Computed values

rev-vdW-DF2 gives Sr2CdCl6 (P-31m) (at 1.5 GPa) (remark: without LO-TO splitting) a maximum zone-center phonon frequency (no LO-TO splitting) of 213 1/cm.

GAM predicts that In2GaAl2Sb5 (R3m) (at 2 GPa) (remark: doubtful: the result may have an error that comes from the set-up or the analysis; without LO-TO splitting) has a maximum zone-center phonon frequency (no LO-TO splitting) of 315 1/cm.

HSE06+D3(BJ) gives BiIn2SbTe6 (Pm) a calculated E_gap of 0.40 eV.

vdW-DF gives Sc2Tl2SSe3 (P3m1) a calculated E_gap of 0.87 eV.

PBEsol predicts that ordered GaP₀.₃₇₅As₀.₅Sb₀.₁₂₅ (Pm) has a cell volume per atom of 22.3 Å3/atom.

LDA predicts that magnesium vanadium oxide (MgV₂O₆) (C2/m) (at 8 GPa) has a calculated minimum vertical band gap of 2.489 eV.

GW (G₀W₀@LDA) predicts that AlPO₄ (I4̄) has a calculated minimum vertical band gap of 9.034 eV.

HISS+SOC predicts that Hf3TaC2N2 (Cmmm) has a calculated E_gap of 0.00 eV.

PBEsol gives Ti4GaN2S (P-6m2) a formation energy from the elements of -1.55 eV atom⁻¹.

PBEsol predicts that LiYAuGa intermetallic (F4̄3m) has a bulk modulus B of 71 GPa.

PET-MAD-S 1.6 (machine-learned potential) predicts that ZrGe₂O₆ (P3̄1m) has a cell volume per atom of 10.5 Å3/atom.

sX-LDA gives ordered In₀.₅Ga₀.₅S (I4/mcm) a calculated E_gap of 0.00 eV.

MGGAC predicts that strontium cobalt gold phosphide (Sr₂CoAuP₂) (P6̄m2) (remark: doubtful) has a spin polarisation of the electronic states near the Fermi level of -77.78 % and a maximum local spin moment of 1.697 μ_B.

PBEsol+D3(BJ)-ATM predicts that GaAlBSb3 (Imm2) has a cell volume per atom of 24.2 Å3/atom.

Stillinger-Weber (force field) gives cadmium zinc sulfide (CdZn₂S₃) (I4̄m2) (+1.5% biaxial strain in the (001) plane) a strain energy per atom of 3.713 meV per atom and an avg. in-plane stress (+ = tension) of 1.843 GPa.

PBEsol predicts that indium copper oxide (In₂CuO₄) (P4/ncc) (remark: not the ground state) has a lowest zone-center optical phonon frequency (negative if imaginary) of 80.21 1/cm.

HSE06 gives ordered AlAs₀.₈Sb₀.₂ (R3m) a calculated E_gap of 1.22 eV.

r2SCAN gives ordered Mg₀.₂₅Zn₀.₇₅S (P4̄3m) (on the lattice of Zn3CdS4) an average electronic part of the relative permittivity of 4.966, a long-wavelength refractive index n∞ averaged over polarisation directions of 2.228 and a Δn (ne − no) of 0.000.

HSE06 predicts that ordered PbS₀.₄Se₀.₄Te₀.₂ (R3m) (+2% uniaxial strain along [0001], other dimensions held) has a mean nearest-neighbour (NN) spacing of 3.010 Å, a shortest Te–neighbor distance in the first coordination shell of 3.156 Å and a maximum first-shell Te–neighbour separation r_max of 3.323 Å.

PBEsol predicts that vanadium tin nitride (V₃SnN) (Pm3̄m) has a cell volume per atom of 12.6 Å3/atom.

r²SCAN+D3(BJ) gives Sr₃Sc₂Ag₂O₅Se₂ (I4/mmm) (remark: without LO-TO splitting) a maximum zone-center phonon frequency (no LO-TO splitting) of 765 1/cm.

HSE06 predicts that TaNbAu3 (Cmcm) has a formation energy from the elements of -0.08 eV atom⁻¹.

PET-MAD-S 1.6+D3(BJ) (machine-learned potential) predicts that BeZnSnSiAs₄ (I4̄) has a ΘD (elastic) of 350.6 K.

PET-OMAD-S (machine-learned potential) gives magnesium cadmium oxide (Mg₂CdO₃) (Pmmm) a cell volume per atom of 10.8 Å3/atom.